Computed values

According to HSE06 ΔSCF on r²SCAN+rVV10 geometries, a C atom (in C6H8Ir; bonded to 2 H and 2 C; one of 2 alike) of the adsorbed product of the step O-H* + Ir(MeCp)(chd) → O-Ir(chd)* + MeCpH (chd = 1,3-cyclohexadiene) on α-cristobalite SiO2(101) slab with single (Q3) silanols at a coverage of 4.9 nm⁻² (adsorption density 0.61 nm⁻²) (remark: its lab check passed, but had no case like this; the product may have lower forms) has a C 1s binding energy (referenced to the vacuum level of the adsorbate-free surface, calibrated to one measured line) of 290.40 eV.

According to r²SCAN ΔSCF on r²SCAN+rVV10 geometries, a C atom (bonded to 3 H and N) of intact adsorbed HNEtMe on O-covered Ir(111) (0.25 ML, fcc sites, 2×2) (adsorption density 0.98 nm⁻²) (remark: its lab check passed, but had no case like this) has an E_B(C 1s) (E_F = 0, calibrated to one experimental line) of 285.17 eV.